Simulation summary

* the gas-phase reaction HfI4 + Si(NH2)(OSiH3)3 → Hf(NH2)I3 + SiI(OSiH3)3, second reactant: a molecular model of an amino group on oxide; surface modeled: silicon oxynitride: ωB97X-D3(BJ) (remark: the pair has a much lower bound form, so the molecule may stay on the site instead) entropy of reaction at 298 K and 1 bar 41.1 J/(mol K), ΣZPE(products) − ΣZPE(reactants) -4.4 kJ mol⁻¹